Computed values

When Si at the Σ9 (114)[1$\bar{1}$0] symmetric tilt boundary in face-centred cubic Ir (substituted for Ir, areal solute concentration 0.8 atoms/nm²) is calculated with r²SCAN (remark: a lower structure may exist), the nearest-neighbour Si–Ir spacing (minimum) is 2.44 Å, the Bader charge of the Si solute is 1.31 e and the change in grain boundary normal expansion with respect to the clean boundary is -0.03 Å.
We ran r2SCAN+rVV10 with HSE06 band edges + a hydrogenic model with r2SCAN's band mass on the silicon interstitial in rhombohedral Bi$_{3}$SbTe$_{6}$ (R$\bar{3}$m) (ordered phase of the alloy, optimal growth conditions for incorporation, Si chemical potential -0.1 eV relative to its elemental reference) (remark: a lower state may be missing; not checked against measurements) and found that its defect formation energy at the valence band maximum (q = +1) is 1.71 eV and its defect formation energy at the valence band maximum (q = 0) is 2.40 eV.
We ran HSE06+D3(BJ) on interstitial H near the interface of amorphous Al2O3 on monolayer MoS2 (1.0 Å into the amorphous Al2O3 from interface 1, bonded to 1 O at charge +1, bonded to 1 S at charge -1) (remark: one site in one model; one charge is only metastable; not converged with the cell's size; its depth differs with its charge; this method missed its lab check; includes rebonding) and found that its mass-weighted displacement ΔQ between charge states +1 and -1 is 9.5 amu^½ Å.
When C_O defect near the interface between amorphous HfO$_{2}$ and the amorphous InGaZnO$_{4}$ beneath it (3.7 Å into the a-InGaZnO$_{4}$ from interface 2) is calculated with r²SCAN (remark: one site in one model; one charge is only metastable; includes a wider rearrangement of the stack; an unsure charge correction; the same calculation in HSE06 missed its lab check), the Fermi level above the amorphous InGaZnO$_{4}$ VBM at which charge states +6 and +5 have equal formation energy is 3.09 eV.
When the reaction Al(N(CH3)3)* → Al* + N(CH3)3* on Al-terminated D023-ZrAl3(110) is calculated with optB88-vdW//rev-vdW-DF2 (remark: the same calculation in rev-vdW-DF2 missed its lab check), the activation barrier relative to the adsorbed reactant is 0.36 eV.
When the aqueous oxidation of the Si-P bond of SiH2(OH)-PH2 (a cluster model of phosphorus-doped silicon) by ClO⁻ (3 additional explicit water molecules, 1 M etchant, single-step oxidation, alternative to the lowest pathway found) is calculated with ωB97M-V/C-PCM//B3LYP-D4 (remark: this method missed its lab check; only the oxidant's O transfer was searched, and its Cl transfer may be much faster), the Gibbs energy of activation at 25 °C taken as the largest increase from the reactants or any preceding minimum is 55.3 kJ mol⁻¹.
We ran PBEsol on HSE06 geometries on an O vacancy with added S (charge +2; 2.6 Å into the amorphous HfO2 from the interface; nearest its centre are S at 0.0 Å, O at 1.6 Å and In at 2.7 Å) in a stack of amorphous HfO$_{2}$ film on amorphous In$_{2}$O$_{3}$ (remark: atoms' shifts narrowly missed their lab check; one small model of the interface; includes a wider rearrangement of the stack) and found that its initial-state contribution to the defect-induced Hf 4f binding-energy shift of an atom 3.2 Å from the defect's center is 0.45 eV, its initial-state contribution to the defect-induced Hf 4f binding-energy shift of an atom 3.3 Å from the defect's center is 0.33 eV, its defect-induced chemical shift of the oxygen 1s binding energy (initial state, one atom, lower-valued of 2 environments at 3.4 Å from the defect centre) is 0.11 eV and its defect-induced ΔE$_{B}$(O 1s) (initial state, one atom 3.4 Å from the defect center, higher of 2 distinct values there) is 0.62 eV.
When the ligand transfer F* + Al(CH3)3 → CH3* + AlF(CH3)2, which hands CH3 to a top Al atom (originally bonded to 3 O and 3 F; already with 1 CH3 in place of as many F) on α-Al$_{2}$O$_{3}$(0001) slab with a fluorinated surface holding 15.3 F per nm² (lateral cell area of 1.37 nm²) is calculated with r2SCAN+rVV10, the zero-point energy change upon adsorption prior to reaction is 0.02 eV.
When the reaction SiH3N(CH3)2* → SiH2N(CH3)2* + H* on Si-terminated MnP-type RhSi(011) (axes b < a < c) precovered with 7.6 Cl per nm² (1.58 nm² cell) is calculated with harmonic transition-state theory on optB88-vdW//rev-vdW-DF2 (remark: the same calculation in rev-vdW-DF2 missed its lab check on clean surfaces' barriers; the layer rearranges into a higher form than its reference, and a lower one may exist; may be too fast, as any rise to the separated fragments isn't counted), the log10 of the forward rate constant in s⁻¹ at 200 °C is 12.6, the log10 of the forward rate constant in s⁻¹ at 300 °C is 12.7, the log10 of the forward rate constant in s⁻¹ at 400 °C is 12.8 and the log₁₀ of the reaction probability per gas-surface collision at 300 °C, without blocking by the layer is -0.2.
We ran rev-vdW-DF2//r2SCAN+rVV10 on the etch step *Ga + *NH2 + HF(g) → *Ga-F + NH3(g) (HF turning NH2 into NH3; once the site has reacted with 1 HF) on GaN(10$\bar{1}$0) with each surface Ga terminated by one F and each surface N by one H (periodic slab with a lateral area of 0.99 nm²) (remark: not checked against measurements; a higher saddle may lie on the way; the saddle covers only a later part of the step) and found that its activation energy E$_{a}$ with respect to the adsorbed reactant state is 1.12 eV and its transition-state energy relative to the separated reactants is 0.57 eV.
We ran r2SCAN with semicore states on an O atom (bonded to 1 In, 1 Ga and 1 Zn at 1.83 to 2.13 Å) in amorphous In-Ga-Zn oxide (In:Ga:Zn = 1:2:1) (defect-free, quenched sample 6) (remark: such values missed their lab check; a learned potential made the glass) and found that its oxygen-17 quadrupolar coupling C_Q is 4.77 MHz.
We ran LC-ωPBE-D3(BJ)/SMD//B3LYP-D4 with no outer waters on the reaction [Ge(C$_{2}$H$_{3}$O$_{2}$)(OH)$_{5}$]²⁻ + C$_{2}$H$_{4}$O$_{2}$ ⇌ [Ge(C$_{2}$H$_{3}$O$_{2}$)$_{2}$(OH)$_{4}$]²⁻ + H$_{2}$O in aqueous solution (ligand, in any protonation state: acetate) (remark: not checked against measurements, and ωB97M-V/SMD's mean absolute error on binding constants is 9.3 log units) and found that its log_10 K (25 °C) is 3.9.
When the reaction Ni(dmap)2* → Ni(CH3N(CH3)CH2C(CH3)O)(dmap)* + H* on Al/Ni-terminated NiAl(110) precovered with 1.8 CH3CH(CH2)CH3 per nm² (1.64 nm² cell, dmap: 1-dimethylamino-2-propoxide) is calculated with optB88-vdW//rev-vdW-DF2 (remark: the same calculation in rev-vdW-DF2 missed its lab check on clean surfaces' barriers; the barrier may be far too high, as the path may not begin at the reactant's lowest pose; any barrier to entering the layer is left out), the energy of the activated complex relative to the reactant in the gas phase is -1.02 eV.
When a carbon vacancy complexed with phosphorus substituting for silicon in 4H-silicon carbide (quasi-cubic (k) C and Si sites, total magnetic moment 1 μ_B for q = +2 and 0 μ_B for q = +1, metastable configuration for q = +1) is calculated with DD-r2SCAN, the (+2/+1) thermodynamic transition level above the valence band edge is 1.16 eV and the (+2/+1) thermodynamic transition level below the conduction band edge is 2.34 eV.
When an O atom (of a hydroxyl; neighbours Zn at 2.00 Å (which has 3 O), In at 2.08 Å (6 O); H at 0.967 Å; 0.97 Å from the defect) at interstitial H (charge -1; as a hydroxyl; nearest metals Zn at 2.5 Å, In at 2.5 Å, Zn at 2.5 Å, In at 2.6 Å and Zn at 2.6 Å) in non-crystalline InGaZnO$_{4}$ formed by cooling at 3 kelvin per picosecond is calculated with r²SCAN (remark: such values missed their lab check; a learned potential made the glass; it may ionize in a larger cell; metals trap two of the electrons, and in HSE06 such forms are almost never as stable as charge +1; includes a lasting rearrangement of the glass; the sign means little, as η is near 1), the oxygen-17 quadrupolar coupling C_Q is 6.54 MHz and the asymmetry η$_{Q}$ of the quadrupole coupling tensor is 0.95.
When the reaction Ru(cymene)(tmm)* + O* → Ru(tmm)* + cyclo[C(CH(CH3)2)CH(O)CHC(CH3)CHCH]* on Ru(0001) precovered with 7.5 O per nm² (1.59 nm² cell, cymene: p-cymene, tmm: trimethylenemethane) is calculated with harmonic transition-state theory on r2SCAN+rVV10//rev-vdW-DF2 (remark: the same calculation in rev-vdW-DF2 missed its lab check on clean surfaces' barriers; only an estimate, as no saddle converged; may be too fast, as any rise to the separated fragments isn't counted), the log₁₀(k$_{1}$/s⁻¹), forward step, per site with θ = 1 for each adsorbed reactant, T = 200 °C is -14.7, the log₁₀(k$_{1}$/s⁻¹), forward step, per site with θ = 1 for each adsorbed reactant, T = 300 °C is -9.9 and the log₁₀(k$_{1}$/s⁻¹), forward step, per site with θ = 1 for each adsorbed reactant, T = 400 °C is -6.5.
When boron trapped by the molybdenum vacancy in orthorhombic molybdenum mononitride (Pnma) is calculated with r²SCAN (remark: not checked against measurements), the base-10 logarithm of the number of vacancies per host atom needed to bind half of the boron atoms at 100 °C is -35.7, the base-10 logarithm of the number of vacancies per host atom needed to bind half of the boron atoms at 400 °C is -19.7 and the base-10 logarithm of the number of vacancies per host atom needed to bind half of the boron atoms at 800 °C is -12.2.
We ran HSE on the rhodium interstitial in monoclinic hafnium oxide (P2$_{1}$/c) (charge 0, spin 1/2, about C1 symmetry, nucleus: O with 3 Hf at 2.07 to 2.15 Å and 1 Rh at 2.30 Å, 2.3 Å from the atom with the most spin) (remark: this charge is never the stable one) and found that its ¹⁷O isotropic hyperfine coupling constant is -43.5 MHz, its electron–nuclear dipolar coupling constant T for ¹⁷O (A∥ = A$_{iso}$ + 2T) is -11.3 MHz, its ¹⁷O nuclear quadrupole coupling e²Qq/h is -1.66 MHz, its asymmetry of the EFG tensor is 0.86, its net spin within the atom's Voronoi cell is 0.069 electrons and its N$_{s}$↑ − N$_{s}$↓ in the atom's PAW sphere is 0.005 electrons.
When H$_{3}$O⁺-assisted cleavage of the Si–O bond by H$_{3}$PO$_{4}$ in water for the Si(OSiH$_{3}$)(OH)$_{2}$-OH cluster model of SiO$_{2}$ (3 extra explicit H2O, [preassociated etchant] = 1 M, associative mechanism) is calculated with ωB97M-V/SMD//B3LYP-D4 (remark: this method missed its lab check), the reactant complex (RC) electronic energy relative to infinitely separated reactants is -52.5 kJ mol⁻¹, the E$_{el}$(TS1) − E$_{el}$(separated reactants) for Si–O bond formation with 2 H transfers is -4.9 kJ mol⁻¹, the electronic energy of adduct IM1 with respect to the separated reactants is -30.7 kJ mol⁻¹, the E$_{elec}$ rel. to isolated reactants (2nd intermediate, adduct) is -28.0 kJ mol⁻¹, the second-step (Si–O bond scission) transition-state electronic energy relative to the reactants at infinite separation is -23.9 kJ mol⁻¹ and the electronic energy change from the isolated reactants to the product complex is -55.0 kJ mol⁻¹.
When the aqueous oxidation of the Si-P bond of Si(OH)3-PH2 (a cluster model of phosphorus-doped silicon) by peracetic acid (3 extra explicit H2O, [etchant] = 1 M, multistep oxidation pathway) is calculated with ωB97M-V/SMD//B3LYP-D4 (remark: this method missed its lab check), the electronic energy change from the isolated reactants to the product complex is -477.6 kJ mol⁻¹.
When Nb3B4 (Immm) is calculated with TASK (remark: not checked against measurements), the product of bulk resistivity and electron mean free path for current along a, with constant mean free path is 8.81 ×10⁻¹⁶ Ω m², the ρλ along the b axis at constant λ is 11.0 ×10⁻¹⁶ Ω m², the c-axis ρ₀λ figure of merit in the constant-mean-free-path approximation is 12.6 ×10⁻¹⁶ Ω m² and the direction-averaged ρ₀λ product (constant mean free path approximation) is 10.6 ×10⁻¹⁶ Ω m².
We ran r²SCAN on cubic barium fluoride (Fm$\bar{3}$m) (CaF2 prototype, tensile axis ∥ [100], all other σ$_{ij}$ = 0) (remark: past the first instability in r2SCAN) and found that its bond length d of the most stretched F–F pair at a tensile strain of 47.5% is 4.568 Å, its bond length d of the most stretched F–F pair at a tensile strain of 50% is 4.646 Å, its bond length d of the most stretched F–F pair at a tensile strain of 52.5% is 4.723 Å, its bond length d of the most stretched F–F pair at a tensile strain of 55% is 4.801 Å and its bond length d of the most stretched F–F pair at a tensile strain of 57.5% is 4.878 Å.
When the reaction Si-Si + H2 → Si-H + H-Si of one molecule with one Si-Si bond in amorphous SiOₓ with x = 1.75 (modelled as Si40O70) (at one 2.35 Å bond picked as typical, with the attacked Si bonded to 3 O and 1 Si, and the leaving Si to 3 O and 1 Si at angles of 105°, 112° and 116° to the bond) is calculated with r2SCAN+rVV10 (remark: the glass is a bond-switching model; other bonds change too), the zero-point energy (ZPE) contribution to the transition state energy, referenced to the isolated molecule and the empty glass is 0.15 eV.
When an H atom (neighbours Zn at 1.61 Å (which has 3 O), Zn at 1.76 Å (3 O); nearest O at 2.71 and 2.79 Å) at an O vacancy holding two H (charge 0; as two H on metals; the missing O was bonded to 1 In and 2 Zn; nearest metals Zn at 1.9 Å, In at 2.1 Å, Zn at 2.1 Å, Zn at 2.8 Å and Zn at 3.0 Å) in amorphous phase of In-Ga-Zn-O with 5:1:6 cation stoichiometry is calculated with LAK on r2SCAN geometries (remark: such values missed their lab check, which had only other elements; a learned potential made the glass; includes a lasting rearrangement of the glass), the C_Q(²H) is 0.086 MHz and the asymmetry η$_{Q}$ of the quadrupole coupling tensor is 0.09.
When an O vacancy near the interface of Hf$_{0.5}$Zr$_{0.5}$O$_{2}$/SiO$_{2}$ on Si(001) (at 0.1 Å from interface 2 into a-Hf$_{0.5}$Zr$_{0.5}$O$_{2}$ (first SiO$_{2}$/a-Hf$_{0.5}$Zr$_{0.5}$O$_{2}$ interface)) is calculated with HSE (remark: one site in one model; one charge is only metastable; the glass itself may hold the carrier; the defect moves or rebonds away from this site; includes a wider rearrangement of the stack; a lower structure may be missing; this method missed its lab check), the ε(+2/+1) − E$_{VBM}$, Si is 1.20 eV and the ε(+2/0) − E$_{VBM}$, Si is 1.18 eV.
We ran r2SCAN+rVV10 on Janus monolayer Sn$_{2}$SSe of SnS type with Sn–S in the top sublayer and Sn–Se in the bottom sublayer (relaxed from a polar initial structure) (remark: not checked against measurements) and found that its lattice parameter in the armchair direction is 4.452 Å, its length of the zigzag lattice vector is 4.062 Å, its thickness d (outermost atomic plane to outermost atomic plane) is 2.95 Å, its off-center displacement of the metal ions along the armchair axis is 0.420 Å, its in-plane P_2D is 333 pC/m and its electrostatic potential offset of the upper vacuum from the lower vacuum is 0.006 V.
We ran GGA-PBEsol on the band of the C-H stretch of CH bonded to two C and two W (mixed with the C-H stretch of CH bonded to two C and W; 2 modes per cell) at the reacting site after the step RuCp2 → Ru(C5H5)* + C5H5* on uncovered (110) face of tungsten (lateral cell size 1.1 nm²) (remark: not checked against measurements; the product may have lower forms) and found that its IR intensity per cell from the dynamic dipole normal to the surface is 0.1 km/mol.
We ran transition-state theory on r2SCAN+rVV10 on the reaction Ge-Se + H2 → Ge-H + H-Se of one molecule with one Ge-Se bond in GeSe$_{2}$ in the amorphous state (one typical bond, r = 2.37 Å, θ(Ge–Se–Ge) = 98°, nearest neighbors of attacked Ge: 4 Se, of leaving Se: 2 Ge) (remark: not checked against measurements; a learned potential made the glass; other bonds change too; no tunnelling or back reaction) and found that its log10 of the pre-exponential factor in s⁻¹ at 25 °C, including the zero-point contribution is 10.5, its log10 of the pre-exponential factor in s⁻¹ at 400 °C, including the zero-point contribution is 10.4 and its log10 of the pre-exponential factor in s⁻¹ at 900 °C, including the zero-point contribution is 10.3.
When an aluminum vacancy complexed with germanium substituting for aluminum in wurtzite aluminum nitride (P6$_{3}$mc) (charge +1, spin 3/2, about Cs symmetry, nucleus: Al with 4 N at 1.87 to 1.89 Å, 1.88 Å from the atom with the most spin, mean of 2 alike) is calculated with DD-PBE0 on HSE06 geometries, the net spin within the atom's Voronoi cell is 0.000 electrons.
When an atomic O overlayer on CoSi$_{2}$(110) with mixed Co/Si termination (4.9 at./nm² of O) is calculated with rev-vdW-DF2 (remark: this method missed its lab check on pure metals), the average O adsorption energy referenced to gaseous H$_{2}$O less H$_{2}$, negative if exothermic is -1.19 eV.
When scission of the hafnium–oxygen bond of Hf(OH)$_{3}$-OTi(OH)$_{3}$, a cluster model of doped or mixed HfO$_{2}$, by HF in water (explicit solvation by 3 further H2O, 1 mol dm⁻³ etchant, mechanism in which the metal first coordinates the new ligand) is calculated with r2SCAN-D4/SMD//B3LYP-D4 (remark: this method missed its lab check; includes the metal's uptake of water; the metal may hold too few waters; forms with a further bridge, which can be much lower, were left out), the Gibbs energy of the 2nd intermediate with respect to the infinitely separated reactants at 25 °C (bond retained, new group other than water coordinated to the metal) is -79.8 kJ mol⁻¹.
When the reaction AlH(N(CH3)3)* → AlH* + N(CH3)3* on Al/Cu-terminated θ-CuAl2(101) is calculated with rev-vdW-DF2 (remark: this method puts whole depositions too far uphill), the reaction energy at infinite separation of the adsorbed species is 0.22 eV.